With GGA-PBE, we obtain for Au3 Bi2 (No. 164) a mass per unit volume of 13.32 g/cm³ and a mean distance to the closest neighbouring atom of 2.866 Å.
As measured, unstrained CaCl2 (Pnnm) has a density of 2.15 g/cm³ (given as specific gravity). Calculations on calcium chloride (No. 225) (+2% biaxial strain in the (001) plane) with GGA-PBEsol yield a mass per unit volume of 2.455 g/cm³, a mean distance to the closest neighbouring atom of 2.900 Å, a shortest bond length from Cl to its first coordination sphere of 2.900 Å, a maximum distance from Cl to its first-shell neighbors of 2.900 Å and a (001) out-of-plane strain of -0.683 %.
Experiment gives NiSi (orthorhombic, Pnma) a density of 5.92 g/cm³ (theoretical density). With GGA-PBE, we obtain for nickel monosilicide (No. 194) a mass per unit volume of 5.602 g/cm³, a mean distance to the closest neighbouring atom of 2.358 Å, a lattice constant a of 3.514 Å, a length of lattice vector c of 4.811 Å and a minimum nearest-neighbour distance for Ni of 2.358 Å.
Calculations on CoNi (Pm-3m) with GGA-PBEsol yield a mass per unit volume of 9.278 g/cm³, a mean distance to the closest neighbouring atom of 2.391 Å, a lattice constant a of 2.761 Å and an average of the 8 shortest interatomic distances from the Ni site of 2.391 Å.
With GGA-PBEsol, we obtain for O8 Si3 Sn1 (No. 71) a mass per unit volume of 5.122 g/cm³, a mean distance to the closest neighbouring atom of 1.804 Å, a lattice constant a of 5.661 Å, a unit-cell parameter b of 6.058 Å, a length of lattice vector c of 6.257 Å and an average of the 6 shortest interatomic distances from the Si site of 1.819 Å.
With GGA-PBE, we obtain for Ba2 La1 O6 Ta1 (No. 123) a mass per unit volume of 6.739 g/cm³, a mean distance to the closest neighbouring atom of 2.287 Å, a lattice constant a of 4.388 Å, a length of lattice vector c of 8.835 Å and an average of the 6 shortest interatomic distances from the La site of 2.296 Å.
Calculations on Cu1 Nb1 (No. 166) with GGA-PBE yield a mass per unit volume of 8.379 g/cm³, a mean distance to the closest neighbouring atom of 2.756 Å, a lattice constant a of 2.756 Å, a length of lattice vector c of 14.14 Å and an average of the 12 shortest interatomic distances from the Nb site of 2.800 Å.
Experimentally, Sn (β (white), I41/amd) at ambient pressure has a density of 7.31 g/cm³ (293 K). Calculations on Sn (C2/m) (at 0.5 GPa) with GGA-PBE yield a mass per unit volume of 7.021 g/cm³.